Compound, Symmetry, System, Method, Result
ZnAuSrBa, R3m, -, DFT-PBEsol, Θ_D (elastic) 117.8 K
WMo3SSe7, P3m1, at 4.5 GPa, rVV10, calculated E_g 0.45 eV